First-principles data

| crystal | space group | case | measured | method | remark | result |
|---|---|---|---|---|---|---|
| Sb2SeTe2 | R3m, rhombohedral | nanosheet, 2 layers | - | r2SCAN+D3(BJ) | doubtful | IP 4.48 eV |
| fluorite SrF2 | - | (110) face, 12.0 Å film | SrF2 (Fm-3m): ionisation energy 10.96 eV (printed as work function, counted from valence band top) | DFT (PBEsol) | - | IP 6.48 eV |
| PbS | - | (001) film, about 12 Å thick, with Hg for the outermost Pb | - | r2SCAN+rVV10 | - | calculated Eg 0.00 eV |
| Sn3PbS4 | Pm-3m, cubic | - | - | DFT (LDA) | - | bulk elastic modulus 67 GPa |
| GdInN2 | R-3m, rhombohedral | point defect Vac(In)^{0}, 28-atom cell | - | DFT (PBE) | - | mean outward displacement of first-shell atoms from the defect site 0.188 Å; maximum host-atom displacement Δr_max 0.190 Å |
| Zn2TeSe | Pmc21 | - | - | DFT (PBEsol) | - | mean atomic volume 25.1 Å³/atom |
| C15 ScAl2 | - | point defect Hf(Sc), 6.25% Hf | - | DFT (PBEsol) | doubtful | DOS within ~0.4 eV of EF 0.530 states/eV per atom |
| TaC | P6_3mc, hexagonal | point defect C(i)^{0}, 32-atom cell, C-rich | - | PET-MAD-S 1.6 (machine-learned potential) | - | E_f 2.10 eV |
| tetragonal perovskite SrHfO3 | - | - | SrHfO3 (cubic perovskite, Pm-3m): band gap 6.1 eV | HSE06@PBE | - | calculated Eg 5.93 eV |
| SnSi4Ge5 | Cm | neutral Si vacancy (site 2 of 4), 30-atom cell | - | DFT (PBEsol) | - | mean outward displacement of first-shell atoms from the defect site -0.285 Å; maximum host-atom displacement Δr_max 0.425 Å |
| CaCo2As2 | I4/mmm, tetragonal | (100) face, 4.0 Å film | - | DFT (PBE) | - | average distance from each atom to its closest neighbor 2.329 Å; film thickness measured between the outermost atomic centers 3.171 Å; shortest interatomic distance d_min 2.215 Å |
| FePdSi2 | P21 | - | - | PET-OMat-S (machine-learned potential) | - | heat of formation -0.42 eV per atom |
| Ga2In3As5 | R3m, rhombohedral | (11-20) face, 4.2 Å film | - | HSE06+D4 | - | EA 3.39 eV |
| Ti2Cd | I4/mmm | (110) surface, 6.1 Å film | - | DFT (PBE) | - | E_surf 1.62 J m⁻² |
| TaSnS4 | P2/m, monoclinic | - | - | r2SCAN+D3(BJ)-ATM | - | heat of formation -0.88 eV per atom |
| La | - | (0001) thin film, about 9 Å thick, with Y for the outermost La | - | WC | - | calculated Eg 0.00 eV |
| ZrCl3 | P63/mcm | - | - | r2SCAN+D3(BJ) | doubtful | DOS within ~0.4 eV of EF 0.498 states/eV per atom |
| MnGaGe | P4/nmm, tetragonal | (100) face, 3.9 Å film | - | DFT (PBEsol) | doubtful: it includes the strain energy of another functional's geometry | E_surf 1.44 J m⁻² |
| CdZnSiO4 | I2_12_12_1, orthorhombic | - | - | DFT (PBEsol) | - | length of lattice vector a 6.713 Å; unit-cell edge length b 7.038 Å; c lattice constant 7.424 Å |
| Co2ZrSi2 | I4/mmm, tetragonal | (100) face, 5.6 Å film | - | DFT (PBE) | - | E_surf 2.69 J m⁻² |
| Sn2SiGeO8 | Pmmm, orthorhombic | - | - | WC | doubtful: it includes the strain energy of another functional's geometry | heat of formation -1.84 eV per atom |
| Sn2Si3C5 | Cm, monoclinic | point defect Si(Sn)^{0} (site 1 of 2), 30-atom cell | - | HSE06@PBE | - | calculated widest gap in the density of states around EF 1.996 eV; calculated gap between the highest occupied and lowest unoccupied levels 1.996 eV |
| hexagonal CdTe | - | (11-20) face, 4.6 Å film | CdTe (F-43m): ionisation energy 5.8 eV | DFT (LDA) | - | IP 5.73 eV |
| MgAl2O4 | R3m, rhombohedral | - | - | HSE06@PBE | - | calculated widest gap in the density of states around EF 6.433 eV; calculated gap between the highest occupied and lowest unoccupied levels 6.433 eV |
| ramsdellite MnO2 | Pnma | (001) surface, 7.0 Å film | - | DFT (PBEsol) | not the ground state | maximum atom-resolved spin moment 2.803 Bohr magnetons |
| Sb2Se3 | Pnma, orthorhombic | - | - | r2SCAN+D3(BJ) | - | hole conductivity effective mass (directional harmonic mean) 0.425 m₀ |
| ZrTiN2 | P2/m | B substituting for N (next to 2 Ti and 4 Zr), 1 in 16 | - | DFT (PBEsol) | - | DOS within ~0.4 eV of EF 0.361 states/eV per atom |
| MnCrAl2O4Cl4 | Fmm2, orthorhombic | - | - | rVV10 | - | maximum atom-resolved spin moment 3.234 Bohr magnetons |
| rock salt PbSe | - | - | a = 6.152 Å (rock-salt), density 8.1 g/cm³ (300 K) | DFT (PBE) | - | length of lattice vector a 6.218 Å; mass density 7.906 g/cm³; average distance from each atom to its closest neighbor 3.109 Å; shortest interatomic distance d_min 3.109 Å |
| Ga3Al2AsSb4 | Cm, monoclinic | point defect Sb(Al)^{0} (next to 1 As and 3 Sb), 30-atom cell | - | DFT (r2SCAN) | - | DOS within ~0.4 eV of EF 0.089 states/eV per atom |
| Nb | - | - | - | DFT (PBEsol) | - | DOS within ~0.4 eV of EF 1.349 states/eV per atom |
| TaNbC2 | P4/mmm | (110) surface, 4.4 Å film | - | DFT (PBEsol) | - | E_surf 1.94 J m⁻² |